Crystal & Space group & Case & Method & Minimum optical phonon frequency ω_min at the Γ point (imaginary modes negative) [cm^-1] \\
\hline
As₂Pd & I4/mmm, #139 & - & vdW-DF-C09 & 16.32 \\
HgPtAs₂ & R3m, #160 & - & PET-MAD-S 1.6 (machine-learned potential) & 25.67 \\
Cu₃Zn₃P₄ & P-43m, #215 & - & PET-OMat-S (machine-learned potential) & 56.58 \\
Sc₂AlN₃ & Immm, #71 & - & PET-OMat-S (machine-learned potential) & 24.72 \\
W₂Se₃S & - & sheet & Stillinger-Weber (force field) & 121.9 \\
ScH2F & P4/mmm & - & PBE & -252.7 \\
3C-carborundum & F-43m, #216 & uniaxial strain ε = -2.4% along [001] & GFN1-xTB (tight binding) & 692.9 \\
LuAlO₃ (lutetium orthoaluminate) & R32, #155 & - & PBE & 135.2 \\
SnSi & Pmma & - & BLYP & 70.81 \\
L12-ordered AgAu₃ & - & - & WC & 108.8 \\
TaIrV & Pnma, #62 & - & PBEsol & 70.89 \\
MgHgSe₂ & R3m, #160 & - & SevenNet-l3i5 (machine-learned potential) & 38.50 \\